Calculated properties

Crystal	Symmetry	Case	Method	Remark	Result
a-InGaZnO4	-	reaction Ga-O + HF → Ga-F + H-O of one molecule with one Ga-O bond, at one 1.92 Å bond picked as typical, with the attacked Ga bonded to 5 O, and the leaving O to 1 Ga, 2 Zn and 1 In at angles of 102°, 105° and 109° to the bond, before the molecule comes	r2SCAN+rVV10	a learned potential made the glass	attacked-Ga Bader charge 1.93 e; net atomic charge of the leaving O from Bader analysis -1.27 e
Al(NMe2)3 adsorbed on bare Mo(110)	-	molecularly adsorbed at 0.89 per nm²	r2SCAN+rVV10	this method missed its lab check; counts from the monomer, though the vapour can be largely dimers	adsorption energy E_ads (negative = exothermic) -3.49 eV
V_O–H complex near the a-Al2O3/a-InGaZn4O7 interface	-	in the amorphous Al2O3, 0.7 Å away from interface 1	HSE06	one site in one model; the passivant doesn't stay bonded at the defect; its depth differs with its charge; this method missed its lab check	Fermi-contact term A_iso for Al-27, atom of highest spin density, q = +2 480.4 MHz
a shorted capacitor of polar (Pca21) ZrO2 (001) between Hf-ended HfN(111) electrodes	-	8 cation planes thick, rock-salt HfN strained to fit the film, abrupt single-domain model, polarization counted from cubic fluorite	r2SCAN+rVV10	not checked against measurements; a band edge is near the Fermi level in r2SCAN+rVV10, so carriers may spill into the film	ratio of the out-of-plane polarization in the middle of the film to that of the bulk 80 %
[Ti(OH)4(H2O)2](aq) + C2H6O2 ⇌ [Ti(C2H5O2)(OH)3](aq) + 3 H2O	-	ligand, in any protonation state: ethylene glycol	LC-ωPBE-D3(BJ)/SMD//B3LYP-D4 with no outer waters	not checked against measurements, and ωB97M-V/SMD's mean absolute error on binding constants is 8.1 log units	log10 equilibrium constant (25 °C) 6.5
the gas-phase dissociative electron attachment e⁻ + CoF(CO) → Co(CO) + F⁻	-	-	r2SCAN-D4//ωB97X-D3(BJ)	not checked against measurements	thermochemical threshold at 0 K 2.29 eV
amorphous HfO2 with 6.7 OH per nm²	-	reaction [C6H5S]* + HfCp(NMe2)3 → NMe2* + [C6H5S]Hf(C5H5)(NMe2)2 (HfCp(NMe2)3 = (cyclopentadienyl)tris(dimethylamido)hafnium) at a full inhibitor layer of benzenethiol (bound by PhSH + OH* → C6H5S* + H2O; 4.2 per nm²), 1.19 nm² cell	r2SCAN+rVV10	not checked against measurements; a higher saddle may lie on the way; from a constrained structure, not a true saddle; one patch of a glass that a learned potential made	ΔE‡ relative to the separated reactants 2.58 eV; activation barrier from the adsorbed state 3.41 eV
rhodium aluminide	Pm-3m	hydrogen hopping between interstitial positions, without tunneling correction	r2SCAN + harmonic transition-state theory	not checked against measurements	diffusion coefficient ratio D(²H)/D(¹H) at 100 °C 0.83; diffusion coefficient ratio D(²H)/D(¹H) at 400 °C 0.74; diffusion coefficient ratio D(²H)/D(¹H) at 800 °C 0.72
SrAu2Si2	I4/mmm	DFT-r2SCAN optimised crystal structure	HSE06 + Boltzmann transport with a constant mean free path	not checked against measurements	Δρ⊥/ρ0 (orbital, averaged over three axes, Bλ = 100 T·nm) 0.67 %; Δρ⊥/ρ0 (orbital, averaged over three axes, Bλ = 1000 T·nm) 22 %; orbital Δρ/ρ (B ∥ I, three-axis average, Bℓ = 100 T nm) 0.25 %; orbital Δρ/ρ (B ∥ I, three-axis average, Bℓ = 1000 T nm) 9.8 %
gaseous Mo(CO)4(CNMe)	-	name: tetracarbonyl(methyl isocyanide)molybdenum	ωB97X-D3(BJ)	-	shortest center-to-ligand Mo-C distance 1.928 angstrom; longest center-to-ligand Mo–C distance 2.136 angstrom; smallest C–Mo–C bond angle 88 degrees; largest ∠C–Mo–C 179 degrees
tantalum disilicide	P6_222	solute Na atoms, rich limits from the elemental reference phases or the onset of spontaneous vacancy formation, neglecting secondary compound phases	PBEsol on r2SCAN geometries	not checked against measurements	equilibrium activation energy for diffusion by the interstitial mechanism, relative to its most stable site (Ta-rich limit) 5.12 eV; equilibrium activation energy for diffusion by the interstitial mechanism, relative to its most stable site (Si-rich limit) 5.54 eV
wurtzite gallium nitride	P6_3mc	V_Ga–V_N, charge +1, spin 1/2, about C1 symmetry, nucleus: Ga with 4 N at 1.92 to 1.95 Å, 1.92 Å from the atom with the most spin	r2SCAN on HSE06 geometries	-	nuclear quadrupole coupling constant (NQCC) of gallium-69 -12.0 MHz; Voronoi atomic spin population ρ -0.006 electrons
gas-phase ion-pair formation e⁻ + Mg(EtCp) → Mg⁺ + EtCp⁻ + e⁻	-	-	PBE0-D3(BJ)//ωB97X-D3(BJ)	not checked against measurements	thermochemical threshold at 0 K 7.83 eV
surface-fluorinated β-Ga2O3(010), 11.6 F nm⁻²	-	reaction Ga* + 3 F* + 2 SiI4(g) → Ga vacancy + GaFI2(g) + 2 SiFI3(g) at a top Ga atom (originally bonded to 3 F and 2 O), periodic surface cell, 1.37 nm² in area	HSE06-D3(BJ)//r2SCAN+rVV10	r2SCAN+rVV10 missed its lab check on which materials etch; the surface is metastable, as it has a lower form	overall ΔE per removed atom 2.21 eV
methyl-functionalized amorphous SiO2 (model of SiOCH) with 2.8 Si-CH3/nm² and 1.4 OH/nm²	-	reaction O-[C3H9Si]* + TiBr4 → O-TiBr3* + [C3H9Si]Br at a full inhibitor layer of (dimethylamino)trimethylsilane (bound by SiMe3(NMe2) + H* → SiC3H9* + C2H7N; 0.7 per nm²), 1.45 nm² of surface per supercell	r2SCAN+rVV10	one patch of a glass that a learned potential made; the slab may have a lower form	Bader charge of the reacting O atom at the transition state -1.54 e; Bader charge of the reacting Si atom at the transition state 2.83 e; Bader charge of the reacting Ti atom at the transition state 1.97 e; Bader charge of the reacting Br atom at the transition state -0.56 e
dinickel silicide	Pnma	Ni_i	PBEsol + transition-state theory with r2SCAN vibrations	the same calculation in r2SCAN missed its lab check on diffusion in compounds	log10(D_defect,c / cm² s⁻¹) at 300 °C -5.0
coincidence interface of Rh(111) with N-terminated WC-type TaN(0001)	-	16:13 coincidence cell, rotation angle 13.9°, TaN strained by 1.5% and 1.5%	PBEsol	the same calculation in r2SCAN missed its lab check; an idealized interface; the parted face is only metastable	Wad 2.86 J/m2
B2 LiAg	-	-	r2SCAN + Boltzmann transport	this method missed its lab check	phonon-limited electron mean free path at 295 K, calculated as ρλ divided by the phonon-limited resistivity 12.9 nm; current-weighted electron mean free path at 295 K 14.4 nm
gaseous ZrMe3	-	name: trimethylzirconium	ωB97X-D3(BJ)	-	Zr–C interatomic distance (central atom to ligand) 2.213 angstrom; angle between two Zr–C bonds 115 degrees
Al substituting for Si at the Σ5 (310)[001] symmetric tilt grain boundary in fluorite NiSi2	-	one solute atom per 0.92 nm²	r2SCAN	not checked against measurements; the fracture surfaces are metastable; the cut leaves faces that lie above the crystal's plain ones	change in Griffith work of interfacial separation per solute atom (Rice-Wang, negative if embrittling), solute at the energetically preferred site on either fracture surface 0.27 eV; ΔW_sep (solute at its lowest-energy fracture-surface site) 0.05 J/m2; ΔE_seg,surf vs substitutional site in bulk NiSi2, most stable site on either fracture surface, negative if bound 0.30 eV
the gas-phase reaction NbO(OtBu)3 → NbO(OtBu)2 + OtBu	-	-	PBE0-D3(BJ)	not checked against measurements	bond dissociation energy at 298 K (as an enthalpy) 450.4 kJ mol⁻¹; ΔrS(298 K, 1 bar) 214 J/(mol K)
Si4O5N2/Si(001) interface	-	Si atom (bonded to 1 O at 1.64 Å and 3 Si at 2.31 to 2.36 Å; bonded to the added O; 2.1 Å into the Si from the interface) at interstitial O (charge 0; 0.9 Å into the Si from the interface) in a stack	r2SCAN ΔSCF on HSE06 geometries	atoms' shifts narrowly missed their lab check; one small model of the interface; the frozen core made Si's shifts 12% too large in test molecules	XPS binding-energy shift of Si 2p from the same atom's defect-free value 0.76 eV
amorphous carbon-doped silicon oxide (SiCOH) with a methyl/Si molar ratio of unity (represented by Si22C22O33H66)	-	reaction Si-CH3 + HF → Si-F + CH4 of one molecule with one Si-CH3 bond, prior to cleavage of a single 1.86 Å Si–C bond chosen for a low-lying transition state, molecule next to it, target Si bearing 2 O and 2 C, departing C bearing 3 H and 1 Si at 110°, 111° and 112° to that bond	r2SCAN+rVV10	the glass is a bond-switching model	separation between the Si under attack and the departing C 1.85 angstrom; d(Si–F) between the attacked atom and the F from the molecule 3.47 angstrom; separation between the incoming molecule's F and the transferred H 0.97 angstrom; internuclear distance r from the migrating H to the leaving-group C 3.59 angstrom
amorphous Si28B24N54C8H10 cell representing SiBCN with 8 at.% H	-	reaction B-C + HF → B-F + H-C of one molecule with one B-C bond, at one representative 1.57 Å B–C bond, attacked B coordinated by 2 N and 1 C, leaving C by 2 B and 2 Si at 108°, 113° and 114° to that bond	r2SCAN+rVV10	this method missed its lab check on reaction energies; the glass is a bond-switching model; this glass's gap and easiest reactions may be those of defects; the molecule splits at another bond first	ΔrG at 25 °C and gas partial pressures of 1 bar each -0.49 eV; ΔrG at 400 °C and gas partial pressures of 1 bar each 0.10 eV; ΔrG at 900 °C and gas partial pressures of 1 bar each 0.88 eV
hydroxylated hexagonal La2O3(0001), with 10.0 OH per nm²	-	reaction O-H* + Ta(NtBu)(NEt2)3 → O-Ta(NtBu)(NEt2)2* + HNEt2 (first ligand exchange), 1.20 nm² cell	r2SCAN+rVV10	-	length of the newly formed Ta-O bond in the product 1.86 angstrom
perovskite SrZrO3	-	(001) film at -1% biaxial strain, space group P21/m, pseudocubic axes a ≤ b, single domain at 0 K and fixed strain	LDA	not checked against measurements	large-signal εr (E ⊥ film plane, ±1 MV/cm) 33.3; field-induced polarization perpendicular to the film at 1 MV/cm 2.86 μC/cm2; energy stored per unit volume at a through-thickness field of 1 MV/cm 1.44 J/cm³
amorphous In-Ga oxide (In:Ga = 1:5)	-	O atom (bonded to 3 In and 1 Ga; 3.97 Å from the defect) at an O vacancy holding one H (charge -1; as H on metal; the missing O was bonded to 1 In and 2 Ga; nearest metals Ga at 1.9 Å, In at 2.0 Å, Ga at 2.4 Å, Ga at 3.4 Å and Ga at 3.6 Å)	LAK on r2SCAN geometries	such values missed their lab check; a learned potential made the glass; metals trap two of the electrons, and in HSE06 such forms are almost never as stable as charge +1	¹⁷O NMR quadrupolar coupling parameter C_Q 2.10 MHz
boron nitride	F-43m	C_N–V_N, global-minimum configuration found for each charge state	r2SCAN	not checked against measurements	lowest principal value of the defect elastic dipole, q = +1, Fermi energy at the valence-band maximum (expansion positive) 6.1 eV; intermediate principal value of the force dipole tensor (elastic dipole, positive for dilation of the crystal) in the +1 charge state, EF at the valence band top 8.9 eV; highest principal component of the elastic dipole tensor, P_max (charge state +1, Fermi level at the valence band maximum, positive for expansion of the host) 11.4 eV
polar Pca2_1 Hf0.5Zr0.5O2(001) slab between the (110) faces of two molybdenum electrodes shorted together	-	8-cation-plane ordered alloy film, ε_biaxial = +1%, Mo (bcc) strained to match, abrupt contacts, single-domain state, P vs. cubic fluorite	PBEsol on r2SCAN+rVV10 geometries	the same calculation in r2SCAN+rVV10 missed its lab check; includes any change in the interface's bonding	Φn(P away from electrode) − Φn(P toward electrode) 0.34 eV
gaseous GeH2(NH2)2	-	name: diaminogermane	PBE0-D3(BJ)//ωB97X-D3(BJ)	not checked against measurements	vertical ionization potential 9.32 eV; adiabatic ionization energy (AIE) 8.46 eV
the reaction Ta(N(CH3)2)4(NH)* → Ta(N(CH3)2)4* + NH* on N-terminated ε-TaN(10-11)	-	-	harmonic transition-state theory on rev-vdW-DF2	this method missed its lab check on barriers; no saddle was found on the path	base-10 logarithm of the forward reaction rate constant in s⁻¹ at 200 °C 7.8; base-10 logarithm of the forward reaction rate constant in s⁻¹ at 300 °C 8.8; base-10 logarithm of the forward reaction rate constant in s⁻¹ at 400 °C 9.4; common logarithm of the rate constant of the back reaction in s⁻¹ per site, at 300 °C and unit coverages 6.3
a C dangling bond (backed by three Si, a C adatom over a second-layer C) with added H near the interface of SiO2 on the polar faces of 4H-SiC (model 2)	-	0.4 Å into the amorphous SiO2 from interface 1, the Si face, (0001), of 4H-SiC against SiO2	HISS	one site in one model; a lower structure may be missing; the defect moves or rebonds away from this site; the same calculation in HSE06 missed its lab check	Fermi level above the 4H-SiC VBM at which charge states +2 and 0 have equal formation energy 1.07 eV